{"compound": "HfGeSe3", "space_group": "R-3", "method": "r²SCAN+rVV10", "magnetic moment per atom [μB/atom]": 0.0}
{"compound": "InMg4SbTe4", "space_group": "P21", "method": "HSE06", "calculated bandgap [eV]": 2.3}
{"compound": "Zn3MgLi4N4", "space_group": "P-43m", "system": "(110) slab", "method": "r2SCAN", "specific surface energy [J m⁻²]": 1.3}
{"compound": "MgHfAs2", "space_group": "I41/amd", "method": "r2SCAN", "formation energy from the elements [eV/atom]": -0.9}
{"compound": "Al3Mn2Si", "space_group": "P4mm", "method": "r2SCAN", "remark": "the magnetic order is undecided", "magnetic moment per atom [μB/atom]": 0.0}
{"compound": "ZrHfMgLi2N4", "space_group": "P3m1", "method": "HSE06", "calculated lowest direct bandgap [eV]": 2.16, "calculated E_g (with SOC) [eV]": 1.09}
{"compound": "Mg3Nd6GeSe14", "space_group": "P3", "system": "(0001) slab", "method": "r2SCAN", "remark": "may be polar", "specific surface energy [J m⁻²]": 0.6}
{"compound": "MoCo2N3", "space_group": "Imm2", "method": "r2SCAN", "G-modulus [GPa]": 49, "modulus of elasticity [GPa]": 133}
{"compound": "CaZnC2O6", "space_group": "P-4", "method": "PBE0", "magnetic moment per atom [μB/atom]": 0.0}
{"compound": "Ag8SrBa3Si4S16", "space_group": "P-42m", "method": "r²SCAN+rVV10", "volume [A^3/atom]": 22}
{"compound": "cubic double perovskite UZnBa2O6", "system": "(210) slab", "method": "r2SCAN", "specific surface energy [J m⁻²]": 0.9}
{"compound": "Bi3Sb2I5F10", "space_group": "P-1", "method": "r²SCAN+D4", "G-modulus [GPa]": 10, "modulus of elasticity [GPa]": 24}
{"compound": "Tl3K5O", "space_group": "Immm", "method": "RPBE", "remark": "+1.76 eV on another face", "RPBE ΔE_ads(*N) [eV]": 2.26}
{"compound": "aurostibite (gold diantimonide)", "method": "r2SCAN", "magnetic moment per atom [μB/atom]": 0.0}
{"compound": "beta-calcium tetraborate", "method": "HSE06", "volume [A^3/atom]": 8}
{"compound": "OsRe4Ta4Ti", "space_group": "R-3m", "system": "(10-10) slab", "method": "r2SCAN", "specific surface energy [J m⁻²]": 3.6}
{"compound": "V3BiO9", "space_group": "P21", "method": "r2SCAN", "G-modulus [GPa]": 13, "modulus of elasticity [GPa]": 33}
{"compound": "Fr2O", "space_group": "Fm-3m", "method": "r²SCAN+rVV10", "magnetic moment per atom [μB/atom]": 0.0}
{"compound": "Ag2Rb11Cs2P5", "space_group": "P63/mmc", "method": "HSE06", "calculated lowest direct bandgap [eV]": 1.01, "calculated E_g (with SOC) [eV]": 0.78}
{"compound": "RuRe3Ti5", "space_group": "P3m1", "method": "r2SCAN", "K_0 [GPa]": 208}
{"compound": "Ni3SnN", "space_group": "Pm-3m", "system": "(310) surface, no spin", "method": "r2SCAN", "specific surface energy [J m⁻²]": 0.8}
{"compound": "PdAlGe2Ir2Te3", "space_group": "P21/c", "method": "r²SCAN+rVV10", "ρ_calc [g/cm^3]": 9.53}
{"compound": "Si19C20", "space_group": "P31m", "system": "(0001) slab", "method": "r2SCAN", "specific surface energy [J m⁻²]": 3.5}
{"compound": "LiBi3O8", "space_group": "Immm", "system": "(010) surface", "method": "r²SCAN+rVV10", "specific surface energy [J m⁻²]": 0.7}
{"compound": "Ga3InHf10C6Sb", "space_group": "P3m1", "method": "PBEsol, for its lowest face", "surface energy [J m⁻²]": 0.34, "work function Φ [eV]": 4.47}
{"compound": "CoFeTaTiAs2", "space_group": "Pmm2", "system": "(031) slab, NM calculation", "method": "r2SCAN", "remark": "may be polar", "specific surface energy [J m⁻²]": 2.2}
{"compound": "Ho3Sb5O12", "space_group": "I-43m", "method": "r2SCAN", "volume [A^3/atom]": 15}
{"compound": "SD-Li2PO2N", "method": "HSE06", "calculated lowest direct bandgap [eV]": 7.61}
{"compound": "GeSi2Te4SeS", "space_group": "I212121", "method": "r²SCAN+rVV10", "magnetic moment per atom [μB/atom]": 0.0}
{"compound": "rhombohedral moly disulfide", "system": "scheme: MBD-FI, parts: layers", "method": "HSE06+TS (on r²SCAN+D4's structures)", "HSE06+TS exfoliation energy [meV/Å^2]": 36.9}
{"compound": "Cu6NiCo8", "space_group": "P3m1", "method": "r2SCAN", "remark": "the magnetic order is undecided", "maximum magnetic moment on an individual atom [Bohr magnetons]": 1.98, "J_s [T]": 1.08, "Fermi-level spin polarization magnitude [%]": 55, "energy of the lowest non-ferromagnetic order relative to the ferromagnetic state [meV per magnetic atom]": 0.0}
{"compound": "La19Ir4In17", "space_group": "P4/m", "system": "neutral In vacancy", "method": "r2SCAN", "M_tot(with vacancy) − M_tot(pristine) [Bohr magnetons]": 0.00}